| Formula | Space group | System | Functional | Remark | Result |
|---|---|---|---|---|---|
| free-standing (-111) slab of monoclinic (P21/c) Hf0.5Zr0.5O2 with 10 cation layers | - | plane-by-plane Hf/Zr ordering, uncovered surfaces | PBEsol on r2SCAN+rVV10 geometries | not checked against measurements | surface energy (mean of both faces) 1.12 J/m²; energy relative to the bulk monoclinic (P21/c) phase 154.2 meV per cation; magnitude of the difference between its faces' vacuum levels 0.04 eV |
| 4H-SiC | - | H at an interstitial site complexed with O replacing C (H_i–O_C), 4H polytype, charge +1, on the C site with 4 Si at 1.88 to 1.90 Å, atom: O with 3 Si at 1.76 to 1.97 Å, part of the defect | HSE06 ΔSCF on r2SCAN geometries | such values missed their lab check | core-level O 1s binding-energy shift (relative to O on C's site at charge +2) -1.31 eV |
| amorphous mixed oxide of indium, gallium and zinc in the atomic proportions 4:2:3 | - | O atom (neighbours Ga at 1.86 Å (which has 4 O), Ga at 1.90 Å (4 O), In at 2.18 Å (5 O); 2.46 Å from the defect) at an O vacancy (charge 0; the missing O was bonded to 3 In; nearest metals In at 1.6 Å, In at 2.0 Å, In at 2.2 Å, Ga at 3.0 Å and Zn at 3.2 Å) | LAK on r2SCAN geometries | such values missed their lab check; a learned potential made the glass | quadrupole coupling C_Q of ¹⁷O 4.15 MHz; field-gradient asymmetry η 0.42 |
| MgO | Fm-3m | N on O's site next to a vacancy of O, charge +1, atom: N with 6 Mg at 2.03 to 2.14 Å, part of the defect | HSE06 ΔSCF on r2SCAN geometries | such values missed their lab check | core-level N 1s binding-energy shift (relative to N on O's site at charge -1) 1.17 eV |
| C2H4* on Al/Rh-terminated RhAl(110) | - | - | RPBE//rev-vdW-DF2 | the same calculation in rev-vdW-DF2 missed its lab check | adsorption energy (negative if bound) -0.45 eV; formation energy (against CH4(g) and H2(g)) 1.97 eV |
| BeF⁻ formation by electron attachment to gas-phase BeF2 with loss of a neutral fluorine atom | - | - | r2SCAN-D4//ωB97X-D3(BJ) | not checked against measurements | thermochemical threshold energy at 0 K 6.09 eV |
| Y–Si co-doped polar o-phase ZrO2 (Pca2_1) with Y on 12.5% and Si on 6.25% of cation sites, compensated by vacancies on 3.12% of O sites | - | zero external stress, random alloy modelled by one Zr26Y4Si2O62 SQS | r2SCAN+rVV10 | - | effective coordination number of Y 6.8; mean bond length of Y 2.287 Å; effective coordination number of Zr 6.3; mean bond length of Zr 2.132 Å; effective coordination number of Si 4.3; mean bond length of Si 1.708 Å |
| the gas-phase dissociative electron attachment e⁻ + Me2O → OCH3 + CH3⁻ | - | parent molecule: dimethyl ether | PBE0-D3(BJ)//ωB97X-D3(BJ) | not checked against measurements | thermochemical threshold energy at 0 K 3.43 eV |
| t-HfO2 (110) slab in vacuum (P42/nmc, 6 cation layers) | - | indices based on a 3.6 × 3.6 × 5.2 Å unit cell, F substituted for 2 O per 26 Å² on each face, 2 F per O removed | HSE06 on r2SCAN+rVV10 geometries | not checked against measurements; it may have no barrier to the lower form; the bare film was held to its symmetry; only metastable | energy change from the bare film (per O replaced by 2 F, taking up HF and giving off H2O, negative if favorable) -2.654 eV; change in ionisation energy from the bare film (from the bulk band edge, mean of both faces) 0.05 eV |
| alpha-Al2O3 | - | P replacing O (P_O), minimum-energy configuration at every charge state | r²SCAN | not checked against measurements | relaxation volume (charge +1, Fermi level at the valence band top) 16.5 Å³; relaxation volume (charge +1, Fermi level at the conduction band bottom) 24.4 Å³; slope of the formation energy with tensile biaxial strain in the (001) plane (charge +1, Fermi level at the valence band top) -384 meV/%; slope of the formation energy with tensile strain under uniaxial stress along [100] (charge +1, Fermi level at the valence band top, minimum over orientations) -156 meV/%; slope of the formation energy with tensile strain under uniaxial stress along [100] (charge +1, Fermi level at the valence band top, maximum over orientations) -110 meV/% |
| the reaction SiHCl2* → SiCl2* + H* on Si-terminated tetragonal MoSi2(112) | - | - | optB88-vdW//rev-vdW-DF2 | not checked against measurements | reaction energy (each species adsorbed separately) -0.18 eV |
| 180° wall with an (010) wall plane in the polar o-phase (Pca2_1) of ZrO2 | - | tetragonal mode not reversed, polar layers shifted ½ cell, strain ⊥ P: 0% along a, -1.5% along b | HSE06 on r2SCAN+rVV10 geometries | not checked against measurements | calculated band gap (of a single domain, on the supercell's k-mesh) 5.50 eV; calculated band gap (with the walls, on the supercell's k-mesh) 5.45 eV; valence band edge relative to a single domain's 0.06 eV; conduction band edge relative to a single domain's 0.02 eV |
| diffusion of the Cu self-interstitial in bulk θ-CuAl2 | - | - | RPBE+D4 | the same calculation in r2SCAN missed its lab check | migration barrier 0.68 eV |
| amorphous In-Ga-Zn oxide (In:Ga:Zn = 10:1:1) | - | In atom (bonded to 4 O; to 5 O without the defect; 2.31 Å from the defect) at an O vacancy holding one H (charge +1; as H on metal; the missing O was bonded to 3 In; nearest metals In at 1.8 Å, In at 2.2 Å, In at 2.3 Å, In at 3.2 Å and In at 3.6 Å) | r²SCAN | such values missed their lab check, which had only other elements; a learned potential made the glass | quadrupole coupling C_Q of ¹¹⁵In -292 MHz; field-gradient asymmetry η 0.34 |
| gas-phase dissociative electron attachment e⁻ + c-C5H10 → C5H9⁻ (SMILES [CH]1CCCC1) + H | - | parent molecule: cyclopentane | B2GP-PLYP-D3(BJ)//ωB97X-D3(BJ) | not checked against measurements | thermochemical threshold energy at 0 K 4.21 eV |
| Si | - | Fe at a substitutional site (Fe_Si), charge state +1, total spin 3/2, point group approx. Cs | PBEsol on HSE06 geometries | not fully relaxed; another electronic state than HSE06's; may be spin-contaminated; not a gapped ground state in this method; sensitive to the k-mesh | net spin on all the Fe atoms 2.75 electrons; net spin on all the Si atoms 0.25 electrons |
| CHNH2(a) → NH2(a) + CH(a), CoSi2(110), Co/Si termination | - | - | r2SCAN+rVV10//rev-vdW-DF2 | not checked against measurements | reaction energy (each species adsorbed separately) -0.98 eV |
| reaction Ni(iPr-amd)2* → Ni(CH3CH(CH3)NC(CH2)NCH(CH3)CH3)(iPr-amd)* + H* on Si-terminated NiSi2(111) | - | iPr-amd: N,N'-diisopropylacetamidinate | harmonic transition-state theory on rev-vdW-DF2 | this method missed its lab check on barriers | log10 of the forward rate constant in s⁻¹ (200 °C) -6.1; log10 of the forward rate constant in s⁻¹ (300 °C) -2.8; log10 of the forward rate constant in s⁻¹ (400 °C) -0.4; log10 of the backward rate constant in s⁻¹ (300 °C, per site at unit coverages) -7.0; log10 of the reaction probability per collision from the gas (300 °C) 0.0 |
| W_6 on clean α-MoO3(010) | - | most stable configuration found, no reaction with the surface | PBEsol | the same calculation in r2SCAN+rVV10 missed its lab check; an atom lies within the surface; rests on an intact structure that is metastable against reacting with the surface | energy per atom relative to the bulk metal 1.70 eV; binding energy per atom against free atoms (positive if bound) 7.45 eV; energy to split into adsorbed clusters of 3 and 3 atoms -2.29 eV |
| regular indium-oxygen bond near the interface of amorphous HfO2 on amorphous InGaZn4O7 | - | 0.7 Å into the amorphous InGaZn4O7 from interface 2, total charge 0, reaction: among the atoms of In-O + HF, a step that breaks Ga-F, Zn-O, Zn-O, Zn-O, O-Hf, Hf-O, Hf-O and O-H and forms Zn-F, Zn-O, Zn-O, O-Hf, O-Hf, Hf-O, Hf-O and O-H | HISS | one path at one site in one model; an end point may not be fully relaxed; may include a change elsewhere in the stack; not checked against measurements | reaction energy (final less initial state) 0.09 eV |
| Heusler LuNi2Sn | - | r²SCAN geometry | r²SCAN | - | mean Fermi velocity 4.29 ×10⁵ m/s |
| hexagonal SiC (4H, P6₃mc) containing 3.8×10²⁰ Al atoms/cm³ in place of 0.781% of the Si atoms | - | dopants: neutral and periodic, site: hexagonal, neighbors: 4 C, lattice: undoped r2SCAN, site symmetry: 3m, SOC: off | r²SCAN | not checked against measurements; another form is close in energy, and other methods may prefer it | number of free holes per dopant 1 |
| Al-terminated NiAl(100) with one Ni atom 1.4 Å below the surface replaced by P | - | - | RPBE on rescaled rev-vdW-DF2 geometries | the same calculation in rev-vdW-DF2 missed its lab check on pure metals; metastable, as the impurity lies over 1 eV lower away from the site | segregation energy (from the like site 4.3 Å deep, negative if this site is favored) -0.52 eV |
| gas-phase reaction of WF6 with CH3CH(CH3)OH to form W(CH3CH(CH3)O)F5 by proton transfer and HF elimination | - | - | ωB97X-D3(BJ) | - | reaction entropy at 298 K and 1 bar -9.3 J/(mol K); zero-point contribution to the reaction enthalpy -6.1 kJ/mol |